Compound; Symmetry; System; Functional; Ionization potential (IP) [eV]
Mn(OH)Cl; Pnma; (1 0 0)-oriented surface, OHCl termination above Mn, from the bulk band edges; r2SCAN+U+rVV10; 6.3
CuInSeS; Cc; (1 1 0)-oriented surface, Cu termination above S, from the bulk band edges; DFT-HSE06; 5.7
barium yttrium oxide (BaY2O4); Fd-3m; (1 0 0)-oriented surface, a half layer of Ba termination above 2 O, from the bulk band edges; DFT-HSE06; 5.1
Ag2GaAlO4; P-3m1; (10-10) surface, ending in AgO2 over GaAl, from the bulk band edges; DFT-r2SCAN; 5.8